Simulation summary

Compound  Space group  Functional  Cell volume per atom [A^3/atom]
tetragonal TiNbN$_2$  P4/mmm, tetragonal  DFT (PBEsol)  9.9
tetragonal AlIn$_2$GaP$_4$  P$\bar{4}$2m, tetragonal  PBE+D3  23.4